DFT results

| Formula | Case | Theory | Remark | Result |
|---|---|---|---|---|
| TiN(111) capped by 1 ML O in the next-layer N positions, with one in three O bearing H | bis(ethylcyclopentadienyl)ruthenium adsorbed on a full inhibitor layer of 3-hexyne (bound by hexyne + H* → C6H11*; 3.1 per nm²), less one molecule per cell,, A = 1.62 nm² per cell | transition-state theory on optB88-vdW//r2SCAN+rVV10 | not checked against measurements; with estimated vibrations | decadic logarithm of the molecular desorption rate constant in s⁻¹ at 150 °C 10.6; decadic logarithm of the molecular desorption rate constant in s⁻¹ at 250 °C 12.1; decadic logarithm of the molecular desorption rate constant in s⁻¹ at 350 °C 13.1 |
| a-SiO₂ slab with 4.1 surface OH per nm² | Co(CO)3(NO) adsorbed on a full inhibitor layer of (dimethylamino)trimethylsilane (bound by SiMe3(NMe2) + H* → SiC3H9* + C2H7N; 2.8 per nm²), A = 1.45 nm² per cell | transition-state theory on r2SCAN+rVV10 | not checked against measurements; one patch of a glass that a learned potential made; the slab has a lower form; with estimated vibrations | decadic logarithm of the molecular desorption rate constant in s⁻¹ at 150 °C 12.4 |